crystal; symmetry; system; functional; result
AuGaO₂; R-3m, rhombohedral; -; DFT-PBEsol; lowest zone-center optical phonon frequency (negative if imaginary) 98.48 1/cm
HfZrMoCu; F-43m, cubic; -; PET-OMat-S (machine-learned potential); lowest zone-center optical phonon frequency (negative if imaginary) 147.9 1/cm
TaRuNiAl; F-43m, cubic; -; DFT (LDA); lowest zone-center optical phonon frequency (negative if imaginary) 149.4 1/cm
HfRuCuSi₂; I-4m2, tetragonal; +2.25% biaxial strain in the (001) plane; MACE-MPA-0 (machine-learned potential); lowest zone-center optical phonon frequency (negative if imaginary) 78.43 1/cm
KPbIrH₆; P3m1, trigonal; -; DFT-PBEsol; "lowest zone-center optical phonon frequency (negative if imaginary) 62.05 1/cm; average high-frequency dielectric constant 5.711; isotropically averaged refractive index n(λ → ∞) 2.390; Δn (ne − no) -0.548"
LaPt₂Al₂; P4/mmm, tetragonal; on the lattice of LaPt2Zn2; DFT-HSE06; lowest zone-center optical phonon frequency (negative if imaginary) 92.53 1/cm
TiMoSSe₃; P3m1, trigonal; -0.8% biaxial strain in the (0001) plane; rVV10; lowest zone-center optical phonon frequency (negative if imaginary) 23.00 1/cm
GeBi4Te7; P-3m1; -2.4% uniaxial strain along [11-20]; r2SCAN+rVV10; lowest zone-center optical phonon frequency (negative if imaginary) 10.71 1/cm
CsCuSe; Cmcm; +2.4% uniaxial strain along [100]; DFT-HSE06; lowest zone-center optical phonon frequency (negative if imaginary) 21.92 1/cm
monoclinic digallium trisulfide; -; -1% uniaxial strain along [010]; PET-OMat-S (machine-learned potential); lowest zone-center optical phonon frequency (negative if imaginary) 73.25 1/cm
CoPd5; P-62m; +0.75% biaxial strain in the (10-10) plane; PET-OMat-S (machine-learned potential); lowest zone-center optical phonon frequency (negative if imaginary) 88.63 1/cm
TaNb₅; Cmmm, orthorhombic; on the lattice of TaMo5; PET-OMat-S (machine-learned potential); lowest zone-center optical phonon frequency (negative if imaginary) 141.1 1/cm
In₃GaSe₃S; Cm, monoclinic; +1% uniaxial strain along [001]; HSE06+D3(BJ); lowest zone-center optical phonon frequency (negative if imaginary) 45.14 1/cm
InGa₃P₄; P3m1, trigonal; -3.6% biaxial strain in the (10-10) plane, other dimensions held; DFT-PBEsol; lowest zone-center optical phonon frequency (negative if imaginary) 40.14 1/cm
Mn₂BiS; R-3m, rhombohedral; -; DFT-r2SCAN; lowest zone-center optical phonon frequency (negative if imaginary) 91.55 1/cm
Hf4N; Pm-3m; -2.25% uniaxial strain along [001], other dimensions held; HSE03; lowest zone-center optical phonon frequency (negative if imaginary) 96.35 1/cm
Si₄GeSn₃; Pmm2, orthorhombic; +1.6% biaxial strain in the (010) plane, other dimensions held; DFT-PBEsol; lowest zone-center optical phonon frequency (negative if imaginary) 63.57 1/cm
HfZrGeP; R3m; -; DFT-PBEsol; "lowest zone-center optical phonon frequency (negative if imaginary) 131.8 1/cm; basal-plane ρe-ph at 300 K 67.89 μΩ-cm; ρc (phonon-limited, 300 K) 43.92 μΩ-cm; electron-phonon coupling constant λ 0.723; electron mean free path (EMFP) at 300 K 2.343 nm"
Zr₃Pd; Pm-3n, cubic; -; DFT-PBEsol; lowest zone-center optical phonon frequency (negative if imaginary) 97.17 1/cm
Ta₃CrMo₂; P4/mmm, tetragonal; on the lattice of Ta3WMo2; DFT-PBEsol; lowest zone-center optical phonon frequency (negative if imaginary) 62.28 1/cm
PbSiO₄; C222₁, orthorhombic; -; DFT-r2SCAN; lowest zone-center optical phonon frequency (negative if imaginary) 36.32 1/cm
LiCaRuGa3; R3m; -1.5% biaxial strain in the (0001) plane; DFT-HSE06; lowest zone-center optical phonon frequency (negative if imaginary) 113.8 1/cm
Ca3Tl3SeS2Cl3; Cm; -2% uniaxial strain along [100]; rVV10; lowest zone-center optical phonon frequency (negative if imaginary) 41.38 1/cm
Pt₃Au₂Cu; P-3m1, trigonal; -1.5% uniaxial strain along [1-100]; SevenNet-l3i5 (machine-learned potential); lowest zone-center optical phonon frequency (negative if imaginary) 21.36 1/cm